According to PBE with spin-orbit coupling, by independent particles and with the shift to HSE06's gap, at 589 nm, LiPbBr3 in R3c (gap: HSE06, wavelength: 589, thickness: 500) has a refractive index at 589 nm including spin-orbit coupling (for photon energies below the direct gap) of 2.32 and a SOC-included birefringence at 589 nm (if the photon energy is less than the direct gap) of 0.081.